DFT results

compound	space group	case	method	remark	result
La2ZnO4	P-1	As substituting for O (site 4 of 4), 1 in 16	r2SCAN+D3(BJ)	-	substitution energy 4.24 eV
DyCu2Si2	I4/mmm	(100) surface, 3.9 Å film	SevenNet-l3i5 (machine-learned potential)	-	surface energy 1.54 J/m²
Mg3Y3PtCu2	P-62m	-	DFT (PBEsol)	-	volume 20.8 Å³ per atom
CsK3Mg2Pb2	Pm	-	PET-OMat-S (machine-learned potential)	-	shear modulus (Hill average) 5.83 GPa; Young's modulus (Hill average) 14.75 GPa; Poisson's ratio (Hill average) 0.265
MoIr2Al	P4/mmm	-	HSE06 hybrid DFT	doubtful: it includes the strain energy of another functional's geometry	formation energy -0.74 eV per atom
CaMgGe	P4/nmm	P substituting for Ge, 1 in 8	DFT (PBEsol)	doubtful: the moment doesn't fit the electron count, so bands are partly filled on this k-mesh	theoretical gap between filled and empty levels 0.000 eV
SnGe7Si4	Pm	substitutional As impurity at the Si site (As(Si)) (next to 3 Ge and 1 Si), 12.5% As-doped	HSE06 hybrid DFT	-	theoretical gap between filled and empty levels 0.000 eV
stannite copper cadmium germanium selenide	I-42m	substitutional Cr impurity at the Ge site (Cr(Ge)), 1 out of 5	DFT (PBEsol)	-	net spin moment of the cell 2 μB; largest spin moment on one atom 2.232 μB
(001) Hf2TiO6 surface	P42/mnm	4.7-Å-thick slab	HISS	-	ionization energy 5.56 eV
SrAg2Zn2	P4/nmm	(100) surface, 8.9 Å film	BEEF-vdW	doubtful	density of states within about 0.2 eV of the Fermi level 0.484 states/eV per atom
Fr2RuF6	P-3m1	neutral vacant Fr site (Va(Fr)), 27 atoms per supercell	HSE06 hybrid DFT	-	density of states within about 0.4 eV of the Fermi level 0.160 states/eV per atom; spin polarisation near the Fermi level -100 %; net spin moment of the cell 7 μB; largest spin moment on one atom 1.551 μB
MgHf2Ni9	C2/m	substitutional Fe impurity at the Ni site (Fe(Ni)) (site 2 of 3), 1 out of 27	r2SCAN meta-GGA	doubtful: it includes the strain energy of another functional's geometry	substitution energy -0.08 eV